Simulation summary

| formula | space group | system | theory | remark | vacancy trapping energy of interstitial nitrogen neglecting zero-point energy (positive when trapping is favorable) [eV] | trapping energy of interstitial nitrogen at the vacancy (positive if trapping is favourable, including r2SCAN zero-point energy) [eV] |
|---|---|---|---|---|---|---|
| PtAl2 | Fm-3m, cubic | N bound to the Al vacancy, N coordinated by 4 Al, one Pt displaced from its lattice site onto the Al sublattice | r2SCAN+rVV10 on rescaled r2SCAN geometries | not checked against measurements; the lowest interstitial has a host atom off its site, which may take a high barrier to reach; in the undisturbed crystal it would dissolve less, bind to vacancies much more strongly and perhaps move faster; a site further from the vacancy may bind it more | 0.09 | 0.09 |
| RuTi | Pm-3m, cubic | N bound to the Ti vacancy, N coordinated by 1 Ru and 4 Ti, one Ru atom displaced from its own site onto the Ti sublattice | r2SCAN+rVV10 on rescaled r2SCAN geometries | not checked against measurements | 0.51 | 0.51 |